Calculated properties

Formula; Symmetry; System; Method; Remark; Result
Rh; Fm-3m; Br randomly substituted for Rh, 2.9 for every 100 atomic sites of the perfect crystal; LDA on PBEsol geometries; -; density of states at the Fermi level 1.2 states/(eV atom)
cubic In2O3; -; indium-site hafnium next to indium-site magnesium, charge +1, spin 1/2, on the In site with 6 O at a mean 2.18 Å and the In site with 6 O at a mean 2.19 Å, about C1 symmetry, nucleus: In with 6 O at 2.13 to 2.19 Å, 2.19 Å from the atom with the most spin; r²SCAN on HSE06 geometries; the isotropic part lacks core polarization; "isotropic ¹¹⁵In hyperfine coupling a -164 MHz; axial ¹¹⁵In hyperfine coupling b (A∥ = a + 2b) -3.80 MHz"
antipolar o-Hf0.5Zr0.5O2 (Pbca) with Ce substituted at 6.25% of the cation sites; -; +3% biaxial strain relative to the polar phase's (001) plane, lowest-energy orientation for this phase, one Hf15Zr15Ce2O64 SQS cell; r²SCAN; not checked against measurements; "shortest edge of the pseudocubic cell 4.933 Å; middle edge of the pseudocubic cell 5.231 Å; longest edge of the pseudocubic cell 5.445 Å"
α-cristobalite SiO2(101) with 4.9 single silanols per nm²; -; "surface O atom (bonded to Si, and to Sb of the adsorbate; 0.4 Å below the adsorbate-free surface's top heavy atom) beside the adsorbed product of the step O-SbI2* + H2O → O-SbI(OH)* + HI (earlier: SbI3 binds at O-H and loses I as HI), coverage 0.61 per nm²"; r²SCAN on r²SCAN+rVV10 geometries; the product may have lower forms; Bader charge of O (ground state) -1.46 e